First-principles data

[r²SCAN] intermetallic Y5RuAg2 [Pbam]: interband imaginary permittivity ε″ at 0.5 eV = 73, interband imaginary permittivity ε″ at 0.75 eV = 40, interband imaginary permittivity ε″ at 1 eV = 28, interband imaginary permittivity ε″ at 1.25 eV = 24, interband imaginary permittivity ε″ at 1.5 eV = 19, interband imaginary permittivity ε″ at 2 eV = 15
[r²SCAN] palladium sulfide (Pd3S8) [R-3]: interband imaginary permittivity ε″ at 3 eV = 5.3, interband imaginary permittivity ε″ at 5 eV = 2.7
[r²SCAN] intermetallic HfWZn4 [F-43m]: interband imaginary permittivity ε″ at 3 eV = 17, interband imaginary permittivity ε″ at 5 eV = 13
[r²SCAN] intermetallic Y3Ag [Immm]: interband imaginary permittivity ε″ at 0.5 eV = 69, interband imaginary permittivity ε″ at 0.75 eV = 46, interband imaginary permittivity ε″ at 1 eV = 25, interband imaginary permittivity ε″ at 1.25 eV = 18, interband imaginary permittivity ε″ at 1.5 eV = 14, interband imaginary permittivity ε″ at 2 eV = 13